According to r²SCAN+D3(BJ)-ATM, moganite (silica) (biaxially strained by +0.5% in the (010) plane) has a lowest zone-center optical phonon frequency (negative if imaginary) of 66.07 cm-1, an orientationally averaged electronic relative permittivity εr,∞ of 2.399 and a static refractive index n(0) averaged over directions of 1.549. When unstrained SiO2 (amorphous) is measured, the electronic permittivity is 2.13 (293 K, square of refractive index). When unstrained SiO2 (quartz, P3121) is measured, the refractive index is 1.553 (at 589.3 nm, 293 K). At the DFT-r2SCAN level, Fe5Ni (P4/mmm) (remark: not the ground state) shows a lowest zone-center optical phonon frequency (negative if imaginary) of 77.74 cm-1. According to DFT-PBEsol, In4B2As3Sb3 (P3m1) has a lowest zone-center optical phonon frequency (negative if imaginary) of 20.42 cm-1. At the DFT-PBEsol level, FeFrF6 (R-3) shows a lowest zone-center optical phonon frequency (negative if imaginary) of 35.49 cm-1. At the PET-OMAD-S+D3(BJ) (machine-learned potential) level, Ca2BeSbBi (Cmc21) shows a lowest zone-center optical phonon frequency (negative if imaginary) of 53.64 cm-1, an average lattice thermal conductivity at 300 K of 2.357 W m-1 K-1 and a κl,avg (300 K, no isotope scattering) of 2.374 W m-1 K-1. According to DFT-r2SCAN, In5NP4 (R3m) (ε_[0001] = -3%, uniaxial) has a lowest zone-center optical phonon frequency (negative if imaginary) of 37.17 cm-1. According to DFT-PBEsol, MgTe (P42/mnm) has a lowest zone-center optical phonon frequency (negative if imaginary) of 12.72 cm-1, an average lattice thermal conductivity at 300 K of 3.191 W m-1 K-1, a κL perpendicular to c at 300 K of 2.931 W m-1 K-1, a lattice thermal conductivity κL along c at 300 K of 3.711 W m-1 K-1 and a κl,avg (300 K, no isotope scattering) of 3.246 W m-1 K-1. According to SevenNet-l3i5 (machine-learned potential), Ta2ZrGe6 (C222) has a lowest zone-center optical phonon frequency (negative if imaginary) of 96.70 cm-1. According to PET-OMAD-S (machine-learned potential), GaMo2C (R3m) has a lowest zone-center optical phonon frequency (negative if imaginary) of 120.4 cm-1. According to SevenNet-l3i5 (machine-learned potential), Pt4Mn (I4/m) (remark: not the ground state) has a lowest zone-center optical phonon frequency (negative if imaginary) of 70.00 cm-1. At the DFT-PBEsol level, ordered InP0.5As0.25Sb0.25 (P-4m2) shows a lowest zone-center optical phonon frequency (negative if imaginary) of 38.77 cm-1, an average lattice thermal conductivity at 300 K of 12.43 W m-1 K-1, a κL perpendicular to c at 300 K of 13.91 W m-1 K-1, a lattice thermal conductivity κL along c at 300 K of 9.472 W m-1 K-1 and a κl,avg (300 K, no isotope scattering) of 12.47 W m-1 K-1. According to DFT-PBEsol, CsNaO (P4/nmm) has a lowest zone-center optical phonon frequency (negative if imaginary) of 32.97 cm-1, an orientationally averaged electronic relative permittivity εr,∞ of 4.146 and a static refractive index n(0) averaged over directions of 2.036.